Calculated properties

Compound & System & Functional & Remark & Formation energy (against CH4(g), NH3(g) and H2(g)) [eV] & Change in adsorption energy from the clean surface (positive if weaker) [eV] \\
\hline
Me-amd adsorbed on Ru(10-15) precovered with 23.6 B per nm² & 1.35 nm² cell, Me-amd: N,N'-dimethylacetamidinate & r2SCAN+rVV10//rev-vdW-DF2 & the same calculation in rev-vdW-DF2 missed its lab check on clean surfaces; the surface itself rearranges; the layer rearranges into a higher form than its reference, and a lower one may exist; the search may have missed a lower arrangement of the layer & 1.64 & -0.59 \\